| Crystal | Space group | Case | Functional | Remark | Result |
|---|---|---|---|---|---|
| beta-Si3N4 | P63/m | S on N's site, 2c (on the threefold axis) N site, charge -1, no free-carrier scattering, 1e20 defects/cm³ | HSE06 (partly with r2SCAN force constants) + T-matrix and Boltzmann transport | the same calculation in r2SCAN missed its lab check on dopants that give free carriers; the defect's scattering is probably a little low; this method makes the pure crystal's conductivity far too high | mean phonon-defect scattering rate (2 THz) 0.58 ns⁻¹; mean phonon-defect scattering rate (3 THz) 7.7 ns⁻¹; mean phonon-defect scattering rate (4 THz) 12 ns⁻¹; mean phonon-defect scattering rate (6 THz) 180 ns⁻¹; mean phonon-defect scattering rate (8 THz) 170 ns⁻¹; mean phonon-defect scattering rate (12 THz) 140 ns⁻¹ |
| monoclinic Ga₂O₃ | - | iron in an interstitial position, q = +3, S = 5/2, without phonon–carrier scattering, n_def = 1×10²⁰ cm⁻³ | HSE06 (partly with r2SCAN force constants) + T-matrix and Boltzmann transport | the same calculation in r2SCAN missed its lab check on dopants that give free carriers; the defect's scattering is probably a little low; leaves out scattering by the defect's spin or reorientation; rough, as a distortion around the defect is nearly unstable | mean phonon-defect scattering rate (1.5 THz) 45 ns⁻¹; mean phonon-defect scattering rate (2 THz) 210 ns⁻¹; mean phonon-defect scattering rate (3 THz) 240 ns⁻¹; mean phonon-defect scattering rate (4 THz) 180 ns⁻¹; mean phonon-defect scattering rate (6 THz) 190 ns⁻¹ |
| monoclinic HfO₂ | - | magnesium replacing hafnium, 1 × 10²⁰ cm⁻³ defects in the +1 charge state, 1 unpaired electron each, excluding scattering by free carriers | PBEsol (partly with r2SCAN force constants) + T-matrix and Boltzmann transport | the same calculation in r2SCAN missed its lab check on dopants that give free carriers; the defect's scattering is probably a little low; leaves out scattering by the defect's spin or reorientation; the host's anharmonic force constants fit less well than usual; rough, as a distortion around the defect is nearly unstable | mean phonon-defect scattering rate (1.5 THz) 120 ns⁻¹; mean phonon-defect scattering rate (2 THz) 140 ns⁻¹; mean phonon-defect scattering rate (3 THz) 84 ns⁻¹; mean phonon-defect scattering rate (4 THz) 110 ns⁻¹; mean phonon-defect scattering rate (6 THz) 140 ns⁻¹; mean phonon-defect scattering rate (8 THz) 140 ns⁻¹ |
| 3C-SiC | - | tin replacing carbon, q = +2, S = 2/2, without phonon–carrier scattering, n_def = 1×10²⁰ cm⁻³ | HSE06 (partly with r2SCAN force constants) + T-matrix and Boltzmann transport | the same calculation in r2SCAN missed its lab check on dopants that give free carriers; the defect's scattering is probably a little low; leaves out scattering by the defect's spin or reorientation; rough, as its electronic state depends on the k-points | mean phonon-defect scattering rate (2 THz) 3.2 ns⁻¹; mean phonon-defect scattering rate (3 THz) 400 ns⁻¹; mean phonon-defect scattering rate (4 THz) 280 ns⁻¹; mean phonon-defect scattering rate (6 THz) 150 ns⁻¹; mean phonon-defect scattering rate (8 THz) 220 ns⁻¹; mean phonon-defect scattering rate (12 THz) 150 ns⁻¹ |
| wurtzite ZnO | - | magnesium in an interstitial position, N_defect = 1e20 cm^-3, charge state +2, free-carrier scattering omitted | r2SCAN + T-matrix and Boltzmann transport | this method missed its lab check on dopants that give free carriers; the defect's scattering is probably a little low; the longest shear waves are probably too slow; rough, as an atom is too loosely held to be harmonic | mean phonon-defect scattering rate (0.5 THz) 4.9 ns⁻¹; mean phonon-defect scattering rate (1 THz) 3.4 ns⁻¹ |
| zinc-blende GaSb | F4̄3m | yttrium replacing gallium, q = 0, Y displaced into an interstitial–vacancy-like geometry, n_def = 1 × 10²⁰ cm⁻³ | r2SCAN + T-matrix and Boltzmann transport | this method missed its lab check | mean phonon-defect scattering rate (0.5 THz) 0.38 ns⁻¹; mean phonon-defect scattering rate (1 THz) 29 ns⁻¹; mean phonon-defect scattering rate (1.5 THz) 93 ns⁻¹; mean phonon-defect scattering rate (2 THz) 110 ns⁻¹; mean phonon-defect scattering rate (3 THz) 77 ns⁻¹ |
| rhombohedral ZnInGaO₄ | R3m | V_Zn, modeled as ordered, q = -2 defects at 1E20/cm³, no phonon scattering by electrons or holes | HSE06 (partly with r2SCAN force constants) + T-matrix and Boltzmann transport | the same calculation in r2SCAN missed its lab check on dopants that give free carriers; the defect's scattering is probably a little low; the real, disordered material conducts heat much less well; a lower structure may have been missed; this charge state may not be the stable one | mean phonon-defect scattering rate (1.5 THz) 5.3 ns⁻¹ |
| zinc-blende BP | - | sodium replacing boron, charge state +1, 1 unpaired electron, off-center Na, free-carrier scattering neglected, defect concentration 1×10²⁰ cm⁻³ | r2SCAN + T-matrix and Boltzmann transport | this method missed its lab check on dopants that give free carriers; leaves out scattering by the defect's spin or reorientation; rough, as its spin state depends on the k-points; rough, as an atom is too loosely held to be harmonic; its structure depends on the supercell's size | mean phonon-defect scattering rate (1.5 THz) 220 ns⁻¹; mean phonon-defect scattering rate (2 THz) 20 ns⁻¹; mean phonon-defect scattering rate (3 THz) 86 ns⁻¹; mean phonon-defect scattering rate (4 THz) 18 ns⁻¹; mean phonon-defect scattering rate (6 THz) 100 ns⁻¹; mean phonon-defect scattering rate (8 THz) 140 ns⁻¹ |